DFT results

MeSO3H adsorbed on bare β-Mo2N(001), molecularly adsorbed at 0.69 per nm²
functional: rev-vdW-DF2
remark: the surface is metastable, as it has a lower form; at best metastable, as a reacted form is lower in r2SCAN+rVV10
shortest bond length between an O atom of the adsorbate and an Mo atom of the surface: 2.29 angstrom

tBuOH adsorbed on bare Mo(110), coverage 0.89 per nm², intact
functional: rev-vdW-DF2
shortest bond length between an O atom of the adsorbate and an Mo atom of the surface: 2.36 angstrom

SiO on the Si-terminated (110) surface of Mo5Si3
functional: rev-vdW-DF2
closest O(ads)–Mo(surf) contact: 2.09 angstrom
minimum Si(ads)-Si(surf) bond distance: 2.43 angstrom
closest Si(ads)–Mo(surf) contact: 2.72 angstrom
O–Si bond distance in the adsorbate: 1.73 angstrom